DFT results

According to PBEsol+DMFT, Co2Pd3Ni4 (C2/m) has a maximum PM-phase persistent d-shell moment of 1.635 Bohr magnetons and a highest instantaneous on-site magnetic moment of the d electrons of 1.891 Bohr magnetons.